Calculated properties

When wurtzite ZnS [P63mc] (started as wurtzite) is calculated with r²SCAN, the E − E(P63mc) is 1.97 meV atom⁻¹.